| Crystal | Symmetry | Functional | Remark | Energy of mixing from CV2 and BV2 in the P-3m1 structure [meV/atom] |
|---|---|---|---|---|
| B2CV6 | R-3 | r2SCAN-L | doubtful: the cell and its end members may not have kept one structure | 3.831 |